ωB97M-V without VV10//ωB97X-D3(BJ) gives gaseous SiCl3(OMe) (name: trichloro(methoxy)silane) a dipole moment of 1.89 D.

RPBE//rev-vdW-DF2 gives the reaction Al(N(CH3)2)(dmap)* → Al(N(CH3)2)* + dmap* on Al-terminated θ-CuAl2(001) (dmap: 1-dimethylamino-2-propoxide) an activation barrier from the adsorbed reactant of 1.48 eV.